compound, space group, theory, remark, net spin moment [Bohr magnetons per atom]
NiBeAl3, Cmcm, r2SCAN meta-GGA, -, 0.00
Li5MgPd3GeSb2, Imm2, r2SCAN+rVV10, -, 0.00
Ga2BaLiNaO2N2, P2/m, DFT-LDA, -, 0.00
Sc6Ir2O, P21/c, r2SCAN meta-GGA, -, 0.00
TaAgCs2Te4, P-1, r2SCAN+rVV10, -, 0.00
ScZr3CN3, Pm-3m, r2SCAN meta-GGA, -, 0.00
In2WN4, Fd-3m, r2SCAN+rVV10, -, 0.00
Pd2Mg3La, P6/mmm, r2SCAN meta-GGA, -, 0.08
Cu4Pr3Ba, R-3m, r2SCAN+rVV10, 4f moments left out, 0.00
GeSi2O6, P43212, r2SCAN meta-GGA, -, 0.00
AuRbCs8O, Cmcm, r2SCAN meta-GGA, the magnetic order is undecided, 0.04
potassium triselenide, Aea2, r2SCAN+rVV10, -, 0.00
Pb3SrO, P4/nmm, r2SCAN meta-GGA, -, 0.00
Sc2CS, P63/mmc, HSE06 hybrid DFT, -, 0.00
Al3CuMg2, P63/mmc, DFT (PBEsol), -, 0.00
Re3Mo, P63/mmc, r2SCAN meta-GGA, -, 0.00